When monoclinic Sc$_4$Pt$_2$In$_5$ (P2/m, #10) is calculated with r²SCAN, the formation energy per atom is -0.8 eV atom⁻¹.
When RaMnP2O7 (P-1, triclinic) is calculated with r²SCAN+U, the magnetic transition temperature (MFA) is 11 K, the Θ$_{CW}$ is -9.9 K, the energy span of the magnon dispersion is 1.2 meV, the speed of the fastest magnons is 0.85 km/s and the spin-wave velocity along the slowest direction is 0.06 km/s.
We ran r²SCAN on monoclinic BaAu$_3$Si$_2$ (C2/m, #12) and found that its average volume per atom is 22 Å3/atom.
We ran r²SCAN+U on monoclinic Ba$_2$CoMnAl$_2$F$_{14}$ (C2/c, #15) and found that its bulk/shear modulus ratio is 2.37, its compressional wave velocity is 5.08 km/s, its transverse speed of sound is 2.64 km/s, its average sound velocity is 2.95 km/s, its Θ$_D$ is 377 K and its lower limit of lattice thermal conductivity is 1.1 W/m·K.
When nordenskiöldine (CaSn(BO$_3$)$_2$) is calculated with GW (G₀W₀@r²SCAN), the theoretical direct gap E$_g$^dir is 7.38 eV, the VBM quasiparticle weight Z is 0.79, the quasiparticle renormalization factor Z at the CBM is 0.85, the theoretical E$_g$^SOC is 7.03 eV and the theoretical minimum direct band gap with spin-orbit coupling is 7.37 eV.
When cubic Ba$_4$Ta$_3$VO$_{12}$ (Im$\bar{3}$m, #229) is calculated with r²SCAN, the mean local plus induced spin moment per V atom is 2 μ_B.
When tetragonal Hf$_2$FeCo (P4/mmm, #123) is calculated with r²SCAN, the ε$_2$^inter(3 eV) is 19 and the ε$_2$^inter(5 eV) is 11.
We ran r²SCAN on orthorhombic Mn$_6$Ga$_5$Al (Cmmm, #65) and found that its elastic tensor component C$_{11}$ is 182 GPa, its elastic tensor component C$_{12}$ is 59.2 GPa, its elastic tensor component C$_{13}$ is 70.7 GPa, its elastic tensor component C$_{22}$ is 182 GPa, its elastic tensor component C$_{23}$ is 69.8 GPa and its elastic tensor component C$_{33}$ is 146 GPa.
We ran r²SCAN + SOC on orthorhombic FeCo$_7$ (Fmmm, #69) and found that its magneto-crystalline anisotropy energy density K$_{MCA}$ is 0.13 MJ/m³, its magnetic anisotropy energy (MAE) is 0.0088 meV per magnetic atom, its magnetocrystalline anisotropy field μ₀H_A is 0.16 T, its hardness parameter κ is 0.20, its theoretical limit of the magnetic energy product (BH)_max is 237 kJ/m³ and its magnetic polarization J (spin only) is 2.05 T.
When Sc2Mg5Zn (Amm2) is calculated with r²SCAN, the average net Bader charge per Sc atom is 1.05 e and the average net Bader charge per Zn atom is -2.44 e.
When Sc2FeCoGa4 (Pm) is calculated with r²SCAN, the Sc 3d orbital occupancy per atom is 1.9, the occupied Sc 3d band centre relative to E$_F$ is -1.86 eV, the Fe 3d orbital occupancy per atom is 6.7, the occupied Fe 3d band centre relative to E$_F$ is -2.42 eV, the Co 3d orbital occupancy per atom is 7.9 and the occupied Co 3d band centre relative to E$_F$ is -1.80 eV.
When orthorhombic YAu$_3$Al$_2$ (Cmmm, #65) is calculated with r²SCAN (remark: metallic, and in good metals electrons carry most of the heat), the bulk/shear modulus ratio is 2.32, the compressional wave velocity is 4.25 km/s, the transverse speed of sound is 2.23 km/s, the average sound velocity is 2.49 km/s, the Θ$_D$ is 279 K and the lower limit of lattice thermal conductivity is 0.69 W/m·K.
We ran r²SCAN+rVV10 on rhombohedral Rb$_4$ScNp$_3$S$_8$ (R$\bar{3}$m, #166) and found that its effective mass of electrons is 0.56 m_e.
When cubic V$_3$Fe$_3$C (Fd$\bar{3}$m, #227) is calculated with r²SCAN, the relative change in magnetic moment per unit volumetric strain, (dM/M)/(dV/V) is 1.64 and the bulk modulus is 192 GPa.
We ran r²SCAN on triclinic BaGeB$_2$Se$_6$ (P1, #1) and found that its elastic tensor component C$_{24}$ is 4.2 GPa, its elastic tensor component C$_{25}$ is 1.8 GPa, its elastic tensor component C$_{26}$ is 3.3 GPa, its elastic tensor component C$_{34}$ is 4.1 GPa, its elastic tensor component C$_{35}$ is -6.0 GPa and its elastic tensor component C$_{36}$ is 0.9 GPa.
We ran r²SCAN on Pd2SnGe (Pmc21) and found that its ε$_2$^inter(3 eV) is 12 and its ε$_2$^inter(5 eV) is 8.4.